LDA+SOC predicts that trigonal BaLa2Se3 (space group P-3m1, No. 164) (remark: doubtful: it includes the strain energy of another functional's geometry) has a ΔEf of -2.03 eV/atom.